Computed values

Task: estimate the MACE-MPA-0 (machine-learned potential) result for GaIn2NSb2 in P3m1.
Answer: bulk modulus K 50 GPa

Task: estimate the rVV10 result for ZrS2Br2 in P-1.
Answer: bulk modulus K 24 GPa

Q: What does PET-OMAD-S (machine-learned potential) give for PtV11 in Immm?
A: The bulk modulus K is 185 GPa.

Q: What does PET-MAD-S 1.6 (machine-learned potential) give for Hg2SiTe4 in I-42m?
A: The bulk modulus K is 25 GPa.

Q: What does MACE-MPA-0 (machine-learned potential) give for ZnPt3Ti2 in C2/m?
A: The bulk modulus K is 195 GPa.

Task: estimate the DFT (r2SCAN) result for KCsI2O6 in Pm.
Answer: bulk modulus K 25 GPa

Q: What does SevenNet-0 (machine-learned potential) give for Mo6SbAs in Pm-3?
A: The bulk modulus K is 213 GPa.

Task: estimate the EAM (force field) result for Au6PdMg in I4/mmm.
Answer: bulk modulus K 146 GPa

Task: estimate the HSEsol result for Ta2WAl in P4/mmm.
Answer: bulk modulus K 220 GPa

Q: What does DFT (PBEsol) give for LaAuIn in Pnma?
A: The bulk modulus K is 80 GPa.

Task: estimate the DFT (r2SCAN) result for Ga2Rh3S2 in R-3m.
Answer: bulk modulus K 124 GPa

Q: What does DFT (PBEsol) give for SrRbCl3 in Pnma?
A: The bulk modulus K is 21 GPa.

Q: What does hybrid DFT (HSE06) give for Sc10Ga3As3 in P-62m?
A: The bulk modulus K is 88 GPa.

Q: What does MACE-MPA-0 (machine-learned potential) give for Al2In2Sc3N7 in R-3m?
A: The bulk modulus K is 203 GPa.

Task: estimate the DFT (PBEsol) result for Cu2BaSi in P6_3/mmc.
Answer: bulk modulus K 66 GPa

Q: What does DFT (PBEsol) give for Pd6Ba2GeAs in R-3m?
A: The bulk modulus K is 97 GPa.